{"formula": "EuHO4Ti", "sg": "C2/m, #12", "xc": "DFT-r2SCAN", "remark": "the magnetic order is undecided", "largest atomic moment [μB]": 5.94, "magnetisation [T]": 0.82, "lead of parallel spins over the best other order [meV per magnetic atom]": 0.0}
{"formula": "Ga2S3", "sg": "P21/c", "xc": "DFT-HSE06", "theoretical band gap [eV]": 3.38, "measured": "Ga2S3 (Cc): band gap = 2.8 eV"}
{"formula": "F2KLi", "sg": "I-42d, #122", "xc": "DFT-r2SCAN", "density [g/cm³]": 2.53, "energy above competing phases [meV/atom]": 53, "cohesive energy [eV/atom]": 4.04}
{"formula": "Au3Na3Sb2", "sg": "R-3m, #166", "xc": "r2SCAN+rVV10", "shear modulus [GPa]": 16, "Young's modulus [GPa]": 42}